Calculated properties

Formula & Space group & Method & Result \\
\hline
CdC$_7$H$_2$O$_6$·3H$_2$O & #1 & r2SCAN meta-GGA & first-neighbor distance r(H–O) 0.97 angstrom; first-neighbor distance r(H–C) 1.08 angstrom; first-neighbor distance r(C–O) 1.24 angstrom; first-neighbor distance r(Cd–O) 2.26 angstrom \\
Sr2FeMoO6 & P21/c & r2SCAN+U & first-neighbor distance r(Mo–O) 1.91 angstrom; first-neighbor distance r(Fe–O) 1.99 angstrom; first-neighbor distance r(Sr–O) 2.55 angstrom \\
AcHSnZn & #156 & r2SCAN meta-GGA & first-neighbor distance r(Zn–H) 1.79 angstrom; first-neighbor distance r(Ac–H) 2.64 angstrom; first-neighbor distance r(Zn–Sn) 2.66 angstrom \\
LaOPRu & #129 & r2SCAN meta-GGA & first-neighbor distance r(Ru–P) 2.32 angstrom; first-neighbor distance r(La–O) 2.37 angstrom \\
V2Pd3 & Cmcm & r2SCAN meta-GGA & first-neighbor distance r(V–Pd) 2.66 angstrom \\
Ir$_2$Mg$_5$Y & #71 & r2SCAN meta-GGA & first-neighbor distance r(Mg–Ir) 2.61 angstrom; first-neighbor distance r(Y–Ir) 2.99 angstrom \\
Li$_4$Se$_4$Th & #12 & r2SCAN meta-GGA & first-neighbor distance r(Li–Se) 2.54 angstrom; first-neighbor distance r(Th–Se) 2.88 angstrom \\
CGa$_2$Y$_4$ & #139 & r2SCAN meta-GGA & first-neighbor distance r(Y–C) 2.44 angstrom; first-neighbor distance r(Y–Ga) 2.88 angstrom \\
Y3MnFe8 & R3m & r2SCAN meta-GGA & first-neighbor distance r(Fe–Fe) 2.51 angstrom; first-neighbor distance r(Mn–Fe) 2.85 angstrom; first-neighbor distance r(Y–Fe) 2.86 angstrom \\
CoNi$_8$ & #139 & r2SCAN meta-GGA & first-neighbor distance r(Co–Ni) 2.41 angstrom; first-neighbor distance r(Ni–Ni) 2.41 angstrom \\
HfIn$_2$Sc$_5$ & #55 & r2SCAN meta-GGA & first-neighbor distance r(Sc–Hf) 3.16 angstrom; first-neighbor distance r(Sc–In) 3.16 angstrom; first-neighbor distance r(Sc–Sc) 3.18 angstrom \\
C$_6$H$_7$BrClN & #2 & r2SCAN+rVV10 & first-neighbor distance r(H–N) 1.03 angstrom; first-neighbor distance r(C–H) 1.08 angstrom; first-neighbor distance r(C–C) 1.38 angstrom; first-neighbor distance r(C–Cl) 1.73 angstrom; first-neighbor distance r(H–Br) 2.26 angstrom \\